First-principles data

compound  system  functional  remark  Ga 1s binding energy shift in the initial-state approximation, relative to the Ga mean in the pristine film [eV]  defect-induced initial-state shift in the Ga 1s binding energy of the same atom [eV]
amorphous In-Ga-Zn oxide (In:Ga:Zn = 2:3:1)  Ga atom (bonded to 4 O; 3.61 Å from the defect) at an O vacancy holding two H (charge 0; as two H on metals; the missing O was bonded to 1 In and 2 Ga; nearest metals In at 1.9 Å, Ga at 2.0 Å, Ga at 2.5 Å, Ga at 3.2 Å and Ga at 3.6 Å)  r2SCAN meta-GGA  not checked against measurements; a learned potential made the glass; includes a lasting rearrangement of the glass; with the core hole its sign may differ  0.07  -0.26